Computed values

Formula; Functional; Remark; log10 of the upper limit to the high-pressure-limit rate constant (s⁻¹) at 200 °C; log10 of the upper limit to the high-pressure-limit rate constant (s⁻¹) at 300 °C; log10 of the upper limit to the high-pressure-limit rate constant (s⁻¹) at 400 °C
gas-phase reaction CH2I2 → CH2I + I; a collision-limit estimate on r2SCAN-D4//PBE0-D3(BJ); not checked against measurements; -4.2; -0.5; 2.1
the gas-phase reaction AlMe2Br → AlMe2 + Br; a collision-limit estimate on CCSD(T)//PBE0-D3(BJ); not checked against measurements; -32.6; -24.1; -18.1
the gas-phase reaction AlEt3(NH3) → AlEt3 + NH3; a collision-limit estimate on ωB97M(2)//PBE0-D3(BJ); not checked against measurements; 6.6; 8.5; 9.7
gas-phase reaction WO2Br2 → WO2Br + Br; a collision-limit estimate on CCSD(T)//PBE0-D3(BJ); not checked against measurements; -24.5; -17.2; -12.1
gas-phase reaction TeH(iBu) → TeH + iBu; a collision-limit estimate on PBE0-D3(BJ); "not checked against measurements; spin-orbit coupling is treated only roughly"; -5.5; -1.4; 1.5
gas-phase reaction Hf(NMe2)(OMe)3 → Hf(NMe2)(OMe)2 + OMe; a collision-limit estimate on ωB97M(2)//PBE0-D3(BJ); not checked against measurements; -35.1; -25.6; -19.0
gas-phase reaction BMe2(O2CH) → BMe2 + O2CH; a collision-limit estimate on r2SCAN-D4//PBE0-D3(BJ); not checked against measurements; -34.4; -24.8; -18.1
gas-phase reaction Rh(allyl)(CO)2 → Rh(allyl)(CO) + CO; a collision-limit estimate on ωB97M(2)//PBE0-D3(BJ); not checked against measurements; -3.3; 0.5; 3.1